Calculated properties

RPBE run on fcc copper bicrystal with a Σ3 [1-10] asymmetric tilt boundary joining (331) and (5 5 11) planes (remark: not checked against measurements) finished: work of separation, W_sep = 2.35 J m⁻²
r2SCAN meta-GGA run on the Σ3 (112)[1-10] symmetric tilt grain boundary in rock-salt TiN (remark: not checked against measurements) finished: work of separation, W_sep = 3.28 J m⁻²
RPBE run on the Σ59 (3 3 10)[1-10] symmetric tilt grain boundary in bcc Nb (remark: not checked against measurements; may depend on the cell's size) finished: work of separation, W_sep = 3.27 J m⁻²
r2SCAN meta-GGA run on Σ67 (337)[1-10] symmetric tilt grain boundary in diamond-cubic Si (remark: not checked against measurements; a lower structure may exist; may depend on the cell's size) finished: work of separation, W_sep = 2.56 J m⁻²
r2SCAN meta-GGA run on the Σ73 (981)[-111] symmetric tilt grain boundary in fcc Al (remark: not checked against measurements; a lower structure may exist; the work of separation may be too high; may not be converged; may depend on the cell's size) finished: work of separation, W_sep = 1.81 J m⁻²
RPBE run on Σ9 (114)[1-10] symmetric tilt grain boundary in rock-salt HfN (remark: not checked against measurements; the cut leaves faces that lie above the crystal's plain ones) finished: work of separation, W_sep = 2.28 J m⁻²
r2SCAN meta-GGA run on fcc rhodium bicrystal with a Σ3 [1-10] asymmetric tilt boundary joining (33-1) and (1 1 13) planes (remark: not checked against measurements; the cut leaves faces that lie above the crystal's plain ones) finished: work of separation, W_sep = 4.47 J m⁻²
RPBE run on Σ5 (310)[001] symmetric tilt grain boundary in rock-salt TiC (remark: not checked against measurements) finished: work of separation, W_sep = 1.84 J m⁻²
RPBE run on the (30-32)[1-210] symmetric tilt grain boundary in hcp Re (remark: not checked against measurements) finished: work of separation, W_sep = 4.90 J m⁻²
r2SCAN meta-GGA run on the (332)[1-10] symmetric tilt grain boundary in C11b MoSi2 (remark: not checked against measurements) finished: work of separation, W_sep = 3.01 J m⁻²
RPBE run on C54 TiSi2(001)-on-C54 TiSi2(001) contact with 11.9 × 10¹⁴ atoms cm⁻² of interfacial carbon, listed from the bottom up, close-packed rows parallel, with a the shortest axis and c the longest (remark: the same calculation in r2SCAN missed its lab check; an idealized interface; the parted faces rebuild; a lower structure may exist) finished: work of separation along the weakest cleavage plane = 2.03 J m⁻²
RPBE run on the Σ9 (221)[1-10] symmetric tilt grain boundary in fcc Ir (remark: not checked against measurements) finished: work of separation, W_sep = 3.59 J m⁻²
DFT (PBEsol) run on the (101) twin boundary in β-Ga2O3 (remark: not checked against measurements) finished: work of separation, W_sep = 2.60 J m⁻²
r2SCAN meta-GGA run on the coincidence interface of RhAl(110) with O-terminated α-quartz SiO2(0001), matched at 10:6 surface cells, rotated by 0°, SiO2 strained by 0.9% and -1.1% (remark: this method missed its lab check; an idealized interface; a lower structure may exist; the partner has distorted; the bare oxygen-rich face may have a lower form; its electronic or magnetic state is unsure) finished: work of separation, with each side retaining its own interfacial atoms = 5.13 J m⁻²
DFT (PBEsol) run on twin boundary on (21-31) in hcp Hf (remark: not checked against measurements; may depend on the cell's size; the boundary is a wide layer) finished: work of separation, W_sep = 3.36 J m⁻²
RPBE run on bcc Mo(110)/Mo(110) interface with 3.6 × 10¹⁴ F atoms/cm² between the two sides, listed from the bottom up, close-packed rows parallel (remark: the same calculation in r2SCAN missed its lab check; an idealized interface) finished: work of separation along the weakest cleavage plane = 3.27 J m⁻²
RPBE run on Σ31 (651)[-111] symmetric tilt grain boundary in CsCl-type NiAl (remark: not checked against measurements; a lower structure may exist; may depend on the cell's size) finished: work of separation, W_sep = 2.15 J m⁻²
RPBE run on Σ25(534) symmetric tilt grain boundary about the [11-2] axis in body-centered cubic tantalum (remark: not checked against measurements) finished: work of separation, W_sep = 3.89 J m⁻²
HSE06 hybrid DFT run on Σ9 (114)[1-10] symmetric tilt grain boundary in rock-salt MgO (remark: not checked against measurements) finished: work of separation, W_sep = 2.18 J m⁻²
r2SCAN meta-GGA run on Σ21 (4-21)[11-2] symmetric tilt grain boundary in CsCl-type RuAl (remark: not checked against measurements) finished: work of separation, W_sep = 3.71 J m⁻²
r2SCAN meta-GGA run on Σ9 (111)/(-1-15)[1-10] asymmetric tilt grain boundary in L12 Al3Sc (remark: not checked against measurements) finished: work of separation, W_sep = 2.02 J m⁻²
r2SCAN meta-GGA run on C54 TiSi2(001) / 7.7 O atoms per nm² / bcc Mo(110) junction, listed from the bottom up, matched at 4:11 surface cells, strained by up to 2%, each crystal's close-packed rows turned from the last one's by 13°, with a the shortest axis and c the longest (remark: this method missed its lab check; an idealized interface; the parted faces rebuild; a lower structure may exist) finished: work of separation along the weakest cleavage plane = 1.81 J m⁻²
r2SCAN meta-GGA run on Zr (hcp) bicrystal with a (10-11) symmetric tilt boundary, rotation axis [1-210] (remark: not checked against measurements; r2SCAN puts another bulk phase lower) finished: work of separation, W_sep = 3.30 J m⁻²
RPBE run on bcc W(001)/W(001) interface with 8.3 × 10¹⁴ C atoms/cm² between the two sides, listed from the bottom up, close-packed rows parallel (remark: the same calculation in r2SCAN missed its lab check; an idealized interface) finished: work of separation along the weakest cleavage plane = 4.07 J m⁻²